bare, unpassivated (100) TiN, C atom (bonded to H, 2 C and Ru; one of 5 alike) of intact adsorbed RuCpEt(CO)2, coverage 0.86 × 10¹⁴ cm⁻²; r2SCAN ΔSCF on r2SCAN+rVV10 geometries (remark: not checked against measurements); initial-state part of the C 1s shift (relative to C bonded to H, 2 C and Ru in gaseous RuCpEt(CO)2, after adding the adsorbate-free surface's work function) -0.63 eV
bare β-Si3N4 (10-10) surface, C atom (bonded to 2 H, C and O) of intact adsorbed EtOH, coverage 0.76 × 10¹⁴ cm⁻²; r2SCAN ΔSCF on r2SCAN+rVV10 geometries (remark: not checked against measurements; a bond of the surface opens); initial-state part of the C 1s shift (relative to C bonded to 2 H, O and C in gaseous EtOH) 2.86 eV
baddeleyite (zirconium(IV) oxide), substitutional calcium on the zirconium site neighboring substitutional carbon on the oxygen site (Ca_Zr–C_O), charge -2, on the O site with 3 Zr at 2.05 to 2.16 Å, atom: C with 1 O at 1.54 Å and 3 Zr at 2.18 to 2.38 Å, part of the defect; r2SCAN ΔSCF (remark: such values missed their lab check); initial-state part of the C 1s shift (relative to interstitial C at charge +4) -8.38 eV
Al2O3 (amorphous, 7.2 surface F per nm²), C atom (bonded to O and 2 C; one of 2 alike) of intact adsorbed hexafluoroacetylacetone (enol), coverage 0.90 × 10¹⁴ cm⁻²; r2SCAN ΔSCF on r2SCAN+rVV10 geometries (remark: not checked against measurements; one small patch, and a learned potential made the glass; the surface is metastable, as it has a lower form); initial-state part of the C 1s shift (relative to C bonded to O and 2 C in gaseous Hhfac, a mean over 2 such atoms) 1.27 eV
bare hexagonal La2O3(0001) surface, C atom (bonded to 3 H and Si; one of 3 alike) of intact adsorbed SiMe3Cl, coverage 0.83 × 10¹⁴ cm⁻²; r2SCAN ΔSCF on r2SCAN+rVV10 geometries (remark: not checked against measurements; at best metastable, as a reacted form is lower); initial-state part of the C 1s shift (relative to C bonded to 3 H and Si in gaseous SiMe3Cl) 0.40 eV
OH-terminated α-cristobalite SiO2(101) bearing 4.9 single Si–OH groups per square nanometer, C atom (in C6H15HfO3; bonded to 3 H and C; one of 3 alike) of the adsorbed product of the step O-H* + Hf(OEt)4 → O-Hf(OEt)3* + EtOH, coverage 0.61 × 10¹⁴ cm⁻²; r2SCAN ΔSCF on r2SCAN+rVV10 geometries (remark: not checked against measurements; the product may have lower forms); initial-state part of the C 1s shift (relative to C bonded to 3 H and C in gaseous Hf(OEt)4) 0.29 eV
clean (100) surface of germanium with p(2×2) ordering of buckled dimers, C atom (bonded to 3 C) of intact adsorbed Ru(EtCp)2, coverage 0.78 × 10¹⁴ cm⁻²; r2SCAN ΔSCF on r2SCAN+rVV10 geometries (remark: not checked against measurements; partly dissociated, with a bond stretched by over 18%); initial-state part of the C 1s shift (relative to C bonded to 3 C and Ru in gaseous Ru(EtCp)2) 1.70 eV
adsorbate-free Ta(110), C atom (in C14H17Ru; bonded to H, 2 C and Ru; one of 4 alike) of reacted Ru(EtCp)2 (split into C14H17Ru (on Ta) and H (on Ta)), coverage 0.81 × 10¹⁴ cm⁻²; r2SCAN ΔSCF on r2SCAN+rVV10 geometries (remark: not checked against measurements; other products may be lower); initial-state part of the C 1s shift (relative to C bonded to H, 2 C and Ru in gaseous Ru(EtCp)2, a mean over 8 such atoms, after adding the adsorbate-free surface's work function) 1.76 eV
adsorbate-free Cu(111), C atom (bonded to 3 H and Al) of intact adsorbed AlMe, coverage 1.14 × 10¹⁴ cm⁻²; r2SCAN ΔSCF on r2SCAN+rVV10 geometries (remark: not checked against measurements); initial-state part of the C 1s shift (relative to C bonded to 3 H and Al in gaseous AlMe, after adding the adsorbate-free surface's work function) 1.08 eV
h-boron nitride (space group P63/mmc, no. 194), substitutional silicon on the boron site neighboring substitutional carbon on the boron site (Si_B–C_B), at the measured lattice, charge 0, atom: C with 3 N at 1.33 to 1.40 Å, part of the defect; r2SCAN ΔSCF (remark: such values missed their lab check); initial-state part of the C 1s shift (relative to C on N's site at charge -1) 8.70 eV
0.25 ML O(fcc)/Ir(111)-(2×2), C atom (bonded to 3 H and C) of intact adsorbed (1,5-cyclooctadiene)(ethylcyclopentadienyl)iridium, coverage 0.98 × 10¹⁴ cm⁻²; r2SCAN ΔSCF on r2SCAN+rVV10 geometries (remark: not checked against measurements); initial-state part of the C 1s shift (relative to C bonded to 3 H and C in gaseous Ir(EtCp)(cod), after adding the adsorbate-free surface's work function) 1.63 eV
bare NiAl(110), C atom (bonded to 3 H and C; 4.0 Å above the adsorbate-free surface's top heavy atom) of intact adsorbed iPrOH, coverage 1.08 per nm²; r2SCAN ΔSCF on r2SCAN+rVV10 geometries (remark: not checked against measurements); initial-state part of the C 1s shift (relative to C bonded to 3 H and C in gaseous iPrOH, a mean over 2 such atoms, after adding the adsorbate-free surface's work function) 1.67 eV
adsorbate-free W(110), C atom (bonded to 3 C and Ru) of intact adsorbed (2,4-dimethylpentadienyl)(ethylcyclopentadienyl)ruthenium, coverage 0.88 × 10¹⁴ cm⁻²; r2SCAN ΔSCF on r2SCAN+rVV10 geometries (remark: not checked against measurements; partly dissociated, with a bond stretched by over 18%); initial-state part of the C 1s shift (relative to C bonded to 3 C and Ru in gaseous Ru(EtCp)(dmpd), 1.42, 1.43, 1.50 and 2.23 Å from its heavy neighbours, after adding the adsorbate-free surface's work function) 1.84 eV